Calculated properties

the Bethe-Salpeter equation (on r2SCAN's bands, from G0W0's gap) run on monoclinic LiSbO2 (P21/c, #14), gap: G0W0 finished: calculated photon energy of the first bright exciton (counted from G0W0's gap) = 4.19 eV
the Bethe-Salpeter equation (on r2SCAN's bands, from G0W0's gap) run on CaFe2O4-type SrY2O4 finished: calculated photon energy of the first bright exciton (counted from G0W0's gap) = 6.04 eV
the Bethe-Salpeter equation (on r2SCAN's bands, from G0W0's gap) run on monoclinic CaMg(O2)2 (P21/c, #14), gap: G0W0 finished: calculated photon energy of the first bright exciton (counted from G0W0's gap) = 6.26 eV
the Bethe-Salpeter equation (on r2SCAN's bands, from G0W0's gap) run on orthorhombic RbCdCl3 (Pnma, #62), gap: G0W0 finished: calculated photon energy of the first bright exciton (counted from G0W0's gap) = 5.72 eV
the Bethe-Salpeter equation (on r2SCAN's bands, from G0W0's gap) run on triclinic GaAlH4S2BrCl5 (P1, #1), gap: G0W0 finished: calculated photon energy of the first bright exciton (counted from G0W0's gap) = 5.47 eV
the Bethe-Salpeter equation (on r2SCAN's bands, from G0W0's gap) run on rhombohedral BaTeF6 (R-3, #148), gap: G0W0 finished: calculated photon energy of the first bright exciton (counted from G0W0's gap) = 5.24 eV
the Bethe-Salpeter equation (on r2SCAN's bands, from G0W0's gap) run on K9Na3HgBe5F24 (R3), gap: G0W0 finished: calculated photon energy of the first bright exciton (counted from G0W0's gap) = 7.66 eV
the Bethe-Salpeter equation (on r2SCAN's bands, from G0W0's gap) run on monoclinic Dy2ScAlO6 (P21/c, #14), gap: G0W0 (remark: 4f levels left out) finished: calculated photon energy of the first bright exciton (counted from G0W0's gap) = 6.65 eV
the Bethe-Salpeter equation (on r2SCAN's bands, from G0W0's gap) run on GaAlH4SeSBrCl5 (P1), gap: G0W0 finished: calculated photon energy of the first bright exciton (counted from G0W0's gap) = 5.52 eV
the Bethe-Salpeter equation (on r2SCAN's bands, from G0W0's gap) run on orthorhombic BaTe2O6 (Cmcm, #63), gap: G0W0 finished: calculated photon energy of the first bright exciton (counted from G0W0's gap) = 4.01 eV
the Bethe-Salpeter equation (on r2SCAN's bands, from G0W0's gap) run on Ba2BiSbO6 (R-3) finished: calculated photon energy of the first bright exciton (counted from G0W0's gap) = 4.02 eV
the Bethe-Salpeter equation (on r2SCAN's bands, from G0W0's gap) run on monoclinic Dy2O3 (C2/m, #12) (remark: 4f levels left out) finished: calculated photon energy of the first bright exciton (counted from G0W0's gap) = 5.98 eV
the Bethe-Salpeter equation (on r2SCAN's bands, from G0W0's gap) run on orthorhombic SiO(SeO3) (Pna21, #33) finished: calculated photon energy of the first bright exciton (counted from G0W0's gap) = 5.01 eV
the Bethe-Salpeter equation (on r2SCAN's bands, from G0W0's gap) run on triclinic (BF3)(SeOF2)(CF4)2 (P1, #1), gap: G0W0 finished: calculated photon energy of the first bright exciton (counted from G0W0's gap) = 7.23 eV
the Bethe-Salpeter equation (on r2SCAN's bands, from G0W0's gap) run on Ca2Al3O6 (I-43m), gap: G0W0 finished: calculated photon energy of the first bright exciton (counted from G0W0's gap) = 2.06 eV
the Bethe-Salpeter equation (on r2SCAN's bands, from G0W0's gap) run on monoclinic Ti(TeO3)2 (P21/c, #14), gap: G0W0 finished: calculated photon energy of the first bright exciton (counted from G0W0's gap) = 4.22 eV